Q: What does r²SCAN give for Al-site As (As_Al) in wurtzite aluminium nitride [P6₃mc] (spin magnetic moments of 1 and 0 μB in charge states -1 and -2, respectively) (remark: one charge is never the lowest (negative U); such values missed their lab check)?
A: The PL band width W(0 K) for hole capture by the -2 state is 0.51 eV.

Task: estimate the HSE06 result for the H–La complex (Hᵢ–La_Zr) in m-zirconium(IV) oxide (charge -1, spin 1/2, about C1 symmetry, nucleus: Zr with 7 O at 2.06 to 2.28 Å, 3.58 Å from the atom with the most spin) (remark: not checked against measurements; this charge is never the stable one).
Answer: e²qQ/h (⁹¹Zr) -18.1 MHz and ηQ 0.09

Q: What does harmonic transition-state theory on r2SCAN+rVV10//rev-vdW-DF2 give for SiHCl₃(a) → SiCl₃(a) + H(a) on Si-terminated t-MoSi₂(112) predosed to a coverage of 14.5 F atoms/nm² (slab area 1.24 × 10⁻¹⁴ cm² per cell) (remark: the same calculation in rev-vdW-DF2 missed its lab check on clean surfaces' barriers; the layer has a lower arrangement that the search missed; the surface itself rearranges; the layer rearranges into a higher form than its reference, and a lower one may exist; may include a further rebuilding of the surface; may be too fast, as any rise to the separated fragments isn't counted)?
A: The log10(sr) at 300 °C, with sr the reactive sticking coefficient without blocking by the layer is -14.1.

Q: What does a mean-field microkinetic model on rev-vdW-DF2 (worse than guessing on published processes) give for thermal ALD Ni from the aminoalkoxide Ni(dmap)2 with successive CH₃CH₂I and H₂ exposures on Ni(111) (doses: 10 Pa for 2 s then 100 Pa for 10 s then 100 Pa for 10 s, with 5 s purges, dmap: 1-dimethylamino-2-propoxide) (remark: this model missed its lab check; may miss an oxide, with no Hubbard U; the model has no sink for the precursor's carbon, so any that stays limits growth; no sign that the precursor is stable; the precursor may go on decomposing, so the real window may end far lower; the film may be impure)?
A: The upper bound of the ALD temperature window, 50–400 °C scan is 325 °C.

Q: What does r2SCAN ΔSCF on r2SCAN+rVV10 geometries give for a surface O atom (bonded to H and 2 Hf; donating an H bond to O; 0.2 Å above the adsorbate-free surface's top heavy atom) beside reacted acetylacetone (enol) (split into C5H7O2 (on Hf) and H (on O)) on bare a-HfO₂ (adsorption density 0.84 nm⁻²) (remark: its lab check passed, but had no case like this; one small patch, and a learned potential made the glass; other products may be lower)?
A: The O 1s binding energy (referenced to the vacuum level of the adsorbate-free surface, calibrated to one measured line) is 537.50 eV, the ΔBE(O 1s) vs. the substrate peak is 1.90 eV, the O 1s initial-state shift vs. the substrate line is 0.89 eV and the final-state relaxation term in BE(O 1s) − BE(substrate O 1s) is 1.01 eV.

Q: What does r2SCAN on r2SCAN+rVV10 geometries give for a free-standing (001) film of 6 cation layers cut from polar orthorhombic (Pca21) Hf0.5Zr0.5O2 (polar axis c, Hf and Zr in alternate planes, 1×2 cell, with 2 × (OH⁻ added on the positive face and H⁺ added on the negative face), doped with 1 Mg for Hf and 1 O vacancy per 53 Å² cell, dopants in the outermost cation layer at the polarization's positive face) (remark: not checked against measurements; sensitive to the arrangement of H)?
A: The vacuum-level offset of the doped film minus that of the undoped film (positively polarized surface relative to negatively polarized surface) is 0.35 eV.

Q: What does rev-vdW-DF2 give for the saddle-point configuration for an inward N hop at the Si-terminated ZrSi₂(021) surface (axes c < a < b, the most weakly bound atom of an adsorbed layer of 4.9 N atoms/nm² (3 per cell), with the others left on the surface, between its most stable site on the surface and that up to 2.58 Å deep) (remark: the highest saddle may be that of a move along the surface)?
A: The largest atomic displacement in the host lattice caused by all the cell's nitrogen atoms together is 0.33 angstrom and the host deformation energy E_def (per cell, all N atoms combined) is 1.38 eV.

Task: estimate the PBEsol on r2SCAN geometries result for B-for-Ru substitution in amorphous Ru₇₀Ta₃₀ (mean of the per-site values) (remark: not checked against measurements; a learned potential made the glass; some hops differ from the host atom's; sites were chosen for an easy hop of the host's atom).
Answer: binding energy to a neighboring Ru vacancy (positive = attractive) 0.60 eV

Task: estimate the PBEsol on r2SCAN geometries result for vacancy-mediated migration of Fe in tantalum(III) nitride [P6̄m2] (substituting for N, as a complex with a vacant N site) (remark: not checked against measurements; may not be converged with the cell's size).
Answer: solute–vacancy binding enthalpy at 0 K (positive when the pair is bound) 2.48 eV

Q: What does r²SCAN give for ZnO in the P63mc structure containing 5.9×10²⁰ phosphorus impurities per cubic centimeter on 1.39% of the zinc lattice positions (non-SOC calculation, ordered array of charge-neutral dopants, undoped r2SCAN cell parameters, dopant point group 3m) (remark: not checked against measurements)?
A: The penetration of the Fermi level into the rigid conduction band of the undoped host filled with as many electrons is 1.471 eV and the DOS(EF) of the pristine host under equivalent rigid-band electron doping is 2.6e+21 per eV per cm³.

Q: What does rev-vdW-DF2 give for the band of the Si-O stretch of OH bonded to Si (mixed with the bend of OH bonded to Si; motion of the slab's own bonds; the highest in wavenumber of 3 such; one mode per cell) at the reacting site after the step O-HfBr3* + H → O-HfBr2* + HBr (earlier: HfBr4 binds at O-H and loses Br as HBr) on alpha-cristobalite SiO₂ (101) surface carrying 4.9 × 10¹⁴ single silanols/cm² (computational cell 1.6 nm² in area) (remark: such values missed their lab check in r2SCAN+rVV10; the product may have lower forms)?
A: The harmonic frequency is 948 1/cm.

Task: estimate the RPBE on r2SCAN geometries result for vacancy-mediated migration of Cd in molybdenum monocarbide [P6̄m2] (Mo sublattice, paired with V_Mo, rich limits at the elemental references or the onset of spontaneous vacancy formation, other compounds not considered) (remark: the same calculation in r2SCAN missed its lab check; diffusion in real samples may be far faster).
Answer: activation energy of diffusion with equilibrium vacancies, Mo-rich 8.27 eV and activation energy of diffusion with equilibrium vacancies, C-rich 7.91 eV

Task: estimate the HSE06 on r2SCAN geometries result for a Ga atom (bonded to 6 O; to 5 O without the defect; 2.49 Å from the defect) at interstitial H (charge -1; as a hydroxyl; nearest metals Zn at 2.2 Å, Zn at 2.3 Å, Ga at 2.4 Å, Ga at 2.5 Å and Zn at 2.6 Å) in amorphous Ga-Zn-O with Ga:Zn = 1:1 (remark: such values missed their lab check; a learned potential made the glass; metals trap two of the electrons; includes a lasting rearrangement of the glass).
Answer: ⁷¹Ga quadrupolar coupling constant C_Q -18.3 MHz

Q: What does DD-PBE0 on HSE06 geometries give for a Rh interstitial (Rhᵢ) in beta-trisilicon tetranitride [P6₃/m] (spin-1 center in the +1 charge state, symmetry close to S₆)?
A: The summed spin population Σρ(N) is 0.36 electrons, the summed spin population Σρ(Rh) is 1.64 electrons and the summed spin population Σρ(Si) is 0.00 electrons.

Q: What does r²SCAN give for an O atom (bonded to 1 Ga and 3 Zn at 1.84 to 2.09 Å) in amorphous Ga-Zn-O with Ga:Zn = 1:2 (quenched, defect-free, sample ID 7) (remark: such values missed their lab check; a learned potential made the glass)?
A: The ¹⁷O quadrupole coupling C_Q (eQV_zz/h) is 3.44 MHz and the asymmetry parameter η of the electric field gradient tensor is 0.81.

Task: estimate the CCSD(T)//ωB97X-D3(BJ) result for the gas-phase dissociation ZrF3(NMe2) → ZrF3 + NMe2 (remark: not checked against measurements).
Answer: energy required to break the bond at T = 0 K 3.96 eV